Compound  Space group  Functional  Remark  net magnetization [μB per atom]
TmCoAl intermetallic  Cmcm, No. 63  DFT (r2SCAN)  4f moments left out  0.00
Ru$_{3}$Ir intermetallic  P6$_{3}$/mmc, No. 194  DFT (r2SCAN)  -  0.00
barium lutetium bismuth oxide (Ba$_{2}$LuBiO$_{6}$)  I4/m, No. 87  DFT (r2SCAN)  -  0.00
CsSn intermetallic  C2/c, No. 15  DFT (r2SCAN)  -  0.00
magnesium nickel manganese oxide (Mg$_{3}$NiMn$_{2}$O$_{6}$)  P$\bar{3}$m1, No. 164  r2SCAN+U  -  0.00
cesium manganese chloride (Cs$_{2}$MnCl$_{6}$)  Fm$\bar{3}$m, No. 225  DFT (PBE)  -  0.00
TcPt$_{3}$ intermetallic  Pm$\bar{3}$m, No. 221  DFT (r2SCAN)  the magnetic order is undecided  0.83
LaIn$_{7}$ intermetallic  P4/mmm, No. 123  DFT (r2SCAN)  -  0.00
Ca13Ni2Pb2  I4/mmm  DFT (r2SCAN)  -  0.00
Lu2Hf4O11  Cm  DFT (r2SCAN)  -  0.00
sodium vanadium nitride (NaVN$_{2}$)  R$\bar{3}$m, No. 166  DFT (r2SCAN)  -  0.00
BaAgP  P63/mmc  DFT (r2SCAN)  -  0.00
K$_{2}$AgTeI  R$\bar{3}$m, No. 166  r2SCAN+rVV10  -  0.00
PbGeF$_{4}$  P4/nmm, No. 129  r2SCAN+rVV10  -  0.00
scheelite-type LiBiF$_{4}$  -  DFT (r2SCAN)  -  0.00
SrNBr  C2/m  DFT (r2SCAN)  -  0.07
Li2MnVF6  P2/c  r2SCAN+U  -  0.00
BaWON$_{2}$  P3$_{1}$, No. 144  DFT (r2SCAN)  -  0.00
radium lead bromide (RaPbBr$_{4}$)  R$\bar{3}$m, No. 166  vdW-DF-cx  -  0.00
silver niobium oxide (Ag$_{2}$Nb$_{4}$O$_{11}$)  Cm, No. 8  DFT (r2SCAN)  -  0.00
potassium cobalt manganese oxide (KCoMn$_{2}$O$_{6}$)  C2/m, No. 12  r2SCAN+U  -  0.60
barium iron iodide (BaFeI$_{4}$)  I$\bar{4}$2m, No. 121  DFT (r2SCAN)  the magnetic order is undecided  0.67
manganese gold tin antimonide (Mn$_{2}$Au$_{2}$SnSb)  P$\bar{4}$m2, No. 115  DFT (r2SCAN)  -  1.51
RhTe6Cl3  R-3c  r2SCAN+rVV10  -  0.00